The (100) surface of Nb3MoCN2 (Immm) (8.7 Å film) was studied in GGA-PBEsol, where its density of states within about 0.2 eV of the Fermi level equals 0.547 states/eV per atom. Within GGA-PBEsol, hexagonal C₂Cr₄PZn(112̄0) (No. 187) (film thickness 5.7 Å) is found to have a density of states within about 0.2 eV of the Fermi level of 0.872 states/eV per atom, a spin polarisation near the Fermi level of 2.63 % and a largest spin moment on one atom of 1.898 μB. A thin (001)-oriented layer of Au₂NiZn₂ (≈11-Å-thick layer with the outermost Zn substituted by Cu, indices in the ordered crystal's lattice basis) was studied in optB86b-vdW, where its density of states within about 0.2 eV of the Fermi level equals 0.403 states/eV per atom. orthorhombic Al₂CuMgPd₂Y₃(110) (No. 38) (film thickness 3.8 Å) was studied in r²SCAN, where its density of states within about 0.2 eV of the Fermi level equals 0.682 states/eV per atom.